Computed values

Calculations on Ga₅N₃P₂ (R3m) with PBEsol yield a heat of formation of -0.29 eV/atom.

Calculations on NbTaS (P4mm) with vdW-DF-cx yield a heat of formation of -0.76 eV/atom.

With PET-OMat-S (machine-learned potential), we obtain for Zn₄Fe₃Ru (P4/mmm) a heat of formation of 0.10 eV/atom.

Calculations on BiSnAu (Fddd) with LDA (remark: doubtful: it includes the strain energy of another functional's geometry) yield a heat of formation of -0.02 eV/atom.

With rev-vdW-DF2, we obtain for PtFeSi (P6₃/mmc) a heat of formation of -0.35 eV/atom.

With PBEsol, we obtain for Fe4PtNi3 (C2/m) a heat of formation of -0.09 eV/atom.

Calculations on ordered Mg₀.₂Zn₀.₈Se₀.₈Te₀.₂ (Imm2) with PET-MAD-S 1.6+D3(BJ) (machine-learned potential) yield a heat of formation of -0.91 eV/atom.

Calculations on Cu₄IrMo (F-43m) with r2SCAN yield a heat of formation of 0.11 eV/atom.

Calculations on CuPd₂Sn (P4/mmm) with LDA yield a heat of formation of -0.39 eV/atom.

With r2SCAN, we obtain for Tl2LiTiCl6 (P-3m1) a heat of formation of -1.69 eV/atom.

Calculations on AgCa₂SbS₄ (Imma) (Imma-ordered, unlike-pair fraction 46%) with MACE-MPA-0 (machine-learned potential) yield a heat of formation of -1.08 eV/atom.

With MACE-MPA-0 (machine-learned potential), we obtain for Al₃Cd₄CuBa₂ (P-4m2) a heat of formation of -0.16 eV/atom.

With PET-OMAD-S (machine-learned potential), we obtain for WSn₂Se₄Te₂ (P3m1) (remark: doubtful: it includes the strain energy of another functional's geometry) a heat of formation of -0.09 eV/atom.

Calculations on BiIn₃O₇ (Cmcm) with LAK (remark: doubtful: it includes the strain energy of another functional's geometry) yield a heat of formation of -1.58 eV/atom.

Calculations on TlRhFeZr (F-43m) with LDA (remark: doubtful: it includes the strain energy of another functional's geometry) yield a heat of formation of -0.19 eV/atom.

With TM, we obtain for WMo₂Te₆ (C2/m) (remark: doubtful: it includes the strain energy of another functional's geometry) a heat of formation of -0.11 eV/atom.

With revTPSS, we obtain for NiSrSO₆ (P312) (remark: doubtful: it includes the strain energy of another functional's geometry) a heat of formation of -1.38 eV/atom.

With LDA, we obtain for Cd₄PbS₃Se₂ (C2/m) (remark: doubtful: it includes the strain energy of another functional's geometry) a heat of formation of -0.60 eV/atom.

With r2SCAN+SOC, we obtain for W₂TaHfSi₄ (Pmmm) a heat of formation of -0.04 eV/atom.

Calculations on Pb₂In₄RhLa₂ (I4/mmm) with rMS-RPBEl (remark: doubtful: it includes the strain energy of another functional's geometry) yield a heat of formation of -0.57 eV/atom.

Calculations on ordered In₀.₆₂₅Ga₀.₁₂₅Al₀.₂₅Sb (Cm) with PET-OMat-S (machine-learned potential) (remark: doubtful: it relaxed to a cell whose proportions differ from the given one's by over 8%) yield a heat of formation of 0.02 eV/atom.

With PBEsol, we obtain for AlPdLu (Pnma) a heat of formation of -0.88 eV/atom.

Calculations on YLuTa2O8 (I-4) with r2SCAN yield a heat of formation of -3.56 eV/atom.

With PBEsol, we obtain for Al₄PtNiIr₄Mn₂Hf₄ (I-42m) a heat of formation of -0.78 eV/atom.